Simulation summary

ordered InAs0.25P0.75 (P-43m, cubic), Cl at the P position (ClP), alloy with an ordered atomic arrangement
functional: r2SCAN+rVV10
Bader charge on Cl for defect charge state q = +2: -0.69 e
Bader charge on Cl for defect charge state q = 0: -0.73 e

GaAs (gallium arsenide) (F-43m, cubic), (111) ISF, p = 10×10²⁰ cm⁻³
functional: PBEsol on r2SCAN geometries
remark: not checked against measurements
planar fault energy: 46.2 mJ/m²

a single W adatom at a close-packed step of Mo(110)
functional: transition-state theory on r2SCAN+rVV10
remark: this method missed its lab check on barriers; the slab's magnetism may be an artefact
intralayer hop rate per path on the terrace, 25 °C: 0.48 s⁻¹
intralayer hop rate per path on the terrace, 100 °C: 160 s⁻¹
intralayer hop rate per path on the terrace, 250 °C: 110000 s⁻¹
intralayer hop rate per path on the terrace, 400 °C: 4.4e+06 s⁻¹

monoclinic (P21/c) ZrO2 with Bi on 12.5% of the cation sites and compensating vacancies on 3.12% of the O sites, stress-free, one quasi-random Zr28Bi4O62 cell
functional: PBEsol
mean static dielectric constant at fixed strain: 22.5
minimum principal static dielectric constant (clamped, constant strain): 19.0
middle eigenvalue of the static dielectric tensor at fixed strain: 22.8
largest principal static dielectric constant at fixed strain: 25.6